crystal  system  functional  remark  result
amorphous phase of In-Ga-Zn-O with 2:2:1 cation stoichiometry  In atom (bonded to 5 O; to 6 O without the defect; 3.27 Å from the defect) at interstitial H (charge +1; as a hydroxyl; nearest metals In at 2.5 Å, In at 2.7 Å, In at 2.7 Å, In at 2.7 Å and Zn at 2.7 Å)  HSE06 on r2SCAN geometries  such values missed their lab check, which had only other elements; a learned potential made the glass; includes a lasting rearrangement of the glass  ¹¹⁵In quadrupolar coupling constant C_Q -342 MHz
amorphous oxide of In and Zn in the atomic ratio 5:1  In atom (bonded to 5 O; 3.59 Å from the defect) at an O vacancy holding one H (charge +1; as H on metal; the missing O was bonded to 1 In and 2 Zn; nearest metals In at 1.8 Å, Zn at 2.1 Å, Zn at 2.7 Å, In at 3.6 Å and In at 3.6 Å)  DFT-r2SCAN  such values missed their lab check, which had only other elements; a learned potential made the glass  ¹¹⁵In quadrupolar coupling constant C_Q 161 MHz; asymmetry parameter η of the electric field gradient tensor 0.55